SrAu2AgZn2 intermetallic in P-3m1, No. 164 | MS-B86bl (remark: doubtful: it includes the strain energy of another functional's geometry) | ΔH_f -0.43 eV/atom
rock-salt ScSe in Fm-3m | HSE06 | density of states N(E) averaged over approximately E_F ± 0.4 eV 0.495 states/eV per atom
lithium strontium selenide Li2SrSe2 in P-3m1, No. 164, (11-20) face, 8.6 Å film | HSE12s | electron affinity (EA) 1.86 eV
Rh3NiZn4 intermetallic in P4/mmm, No. 123, substitutional Au on the Ni site, 1 in 4 | HSE06 | density of states N(E) averaged over approximately E_F ± 0.4 eV 0.312 states/eV per atom
ruthenium thallium fluoride RuTlF6 in R-3, No. 148, substitutional Co on the Ru site, 1 in 4 | GGA-PBEsol (remark: doubtful: the moment doesn't fit the electron count, so bands are partly filled on this k-mesh) | total spin magnetic moment of the cell 10.63 μB | largest local spin magnetic moment μ_spin 1.674 μB
Ti4SnC2P in P-6m2, No. 187, substitutional Ta on the Ti site (site 2 of 2), 1 in 16 | HISS | density of states N(E) averaged over approximately E_F ± 0.4 eV 0.231 states/eV per atom
ordered Sn0.5Ge0.5 in Cm, No. 8 | SevenNet-0 (machine-learned potential) | ΔH_f 0.05 eV/atom
HP2-silicon(IV) sulfide, substitutional Fe on the Si site (site 2 of 3), 1 in 12 | BEEF-vdW | total spin magnetic moment of the cell 2.001 μB | largest local spin magnetic moment μ_spin 1.559 μB
NiCo3Ru intermetallic in Cmcm, No. 63 | GGA-PBEsol | mass density 10.24 g cm⁻³ | average nearest-neighbour interatomic distance 2.464 Å | lattice parameter a 3.510 Å | lattice parameter b 17.62 Å | lattice constant c 3.530 Å | average nearest-neighbor distance around Ru (CN = 12) 2.511 Å
ZrPd2Al5 intermetallic in I4/mmm, No. 139, (100) face, 4.1 Å film | GGA-PBEsol | work function 4.38 eV
Ca2GeS4 in Fddd, No. 70 | HISS+SOC | theoretical band-gap energy 3.67 eV
AlB2-type yttrium diboride, substitutional Pt on the Y site, 1 in 18 | HSE06 | density of states N(E) averaged over approximately E_F ± 0.4 eV 0.229 states/eV per atom